Calculated properties

DFT-r2SCAN gives Si2GeC (Cm) an electronic DOS in a window of about ±0.2 eV centered on the Fermi energy of 0.272 states/eV per atom, a Fermi velocity averaged over the Fermi surface of 9.076 10⁵ m/s and a polarization-averaged intraband plasma energy of 7.104 eV.
HSE03 gives ScCo2Al (Fm-3m) (remark: doubtful: the run may have ended in a false, metastable or unconverged electronic or spin state) an electronic DOS in a window of about ±0.2 eV centered on the Fermi energy of 0.060 states/eV per atom.
DFT (LDA) predicts that Li$_{2}$Ga (Cmcm) (uniaxial strain ∥ [010]: +2%) has an electronic DOS in a window of about ±0.2 eV centered on the Fermi energy of 0.235 states/eV per atom, an elastic strain energy of 0.828 meV/atom and an axial stress under uniaxial loading (tensile positive) of 0.880 GPa.
DFT-PBEsol predicts that TiMoNiAu (P4mm) has an electronic DOS in a window of about ±0.2 eV centered on the Fermi energy of 1.208 states/eV per atom, a Fermi velocity averaged over the Fermi surface of 1.893 10⁵ m/s, a polarization-averaged intraband plasma energy of 3.582 eV, an in-plane Drude plasma frequency of 3.816 eV, an intraband plasma frequency ω$_{p}$ (E ∥ c) of 3.061 eV and an orientation-averaged ρλ product of 8.458 10⁻¹⁶ Ω m².
DFT-r2SCAN predicts that Zn$_{2}$CuAl$_{3}$ (P-3m1) has an electronic DOS in a window of about ±0.2 eV centered on the Fermi energy of 0.363 states/eV per atom.
DFT-HSE06 predicts that Zr$_{6}$In$_{2}$N (Fm-3m) has an electronic DOS in a window of about ±0.2 eV centered on the Fermi energy of 0.934 states/eV per atom.
DFT-PBEsol predicts that HfZr$_{3}$Cu$_{2}$ (P4mm) has an electronic DOS in a window of about ±0.2 eV centered on the Fermi energy of 0.590 states/eV per atom, a Hill-averaged shear modulus G$_{H}$ of 51.91 GPa, a VRH Young's modulus of 136.4 GPa, a C$_{11}$ of 195.4 GPa, a C$_{12}$ of 72.33 GPa and a C$_{13}$ of 100.0 GPa.
DFT-HSE06 gives BaRh$_{2}$In (R-3m) an electronic DOS in a window of about ±0.2 eV centered on the Fermi energy of 0.592 states/eV per atom and a Fermi velocity averaged over the Fermi surface of 4.630 10⁵ m/s.
r2SCAN+SOC gives TaMo5 (Cmmm) (+2% biaxial strain in the (001) plane) an electronic DOS in a window of about ±0.2 eV centered on the Fermi energy of 0.484 states/eV per atom and an average in-plane stress (tensile positive) of 7.633 GPa.
revTPSS predicts that Zr$_{2}$N$_{2}$Te (P6$_{3}$/mmc) (under 10 GPa pressure) has an electronic DOS in a window of about ±0.2 eV centered on the Fermi energy of 0.090 states/eV per atom.
DFT-PBEsol gives W2NbIr (P42/mmc) (on the lattice of Ta2NbIr) an electronic DOS in a window of about ±0.2 eV centered on the Fermi energy of 1.212 states/eV per atom.
DFT-r2SCAN gives Zn$_{2}$SnPbSb$_{4}$ (I-4) (under 1.5 GPa pressure) an electronic DOS in a window of about ±0.2 eV centered on the Fermi energy of 0.045 states/eV per atom.
rev-vdW-DF2 predicts that MgRhZn (Amm2) (+1% biaxial strain parallel to (100)) has an electronic DOS in a window of about ±0.2 eV centered on the Fermi energy of 0.259 states/eV per atom.
DFT-HSE06 predicts that In$_{2}$AlP$_{3}$ (P-3m1) (-2% biaxial strain parallel to (0001)) has an electronic DOS in a window of about ±0.2 eV centered on the Fermi energy of 0.374 states/eV per atom.
DFT (LDA) gives ZrNbSe4 (P2/m) an electronic DOS in a window of about ±0.2 eV centered on the Fermi energy of 0.465 states/eV per atom.
WC predicts that Au2SnSTe2 (P3m1) (on the lattice of In2SnSTe2) (remark: doubtful: a control may not isolate what it is meant to, or may not be quite as described) has an electronic DOS in a window of about ±0.2 eV centered on the Fermi energy of 0.548 states/eV per atom.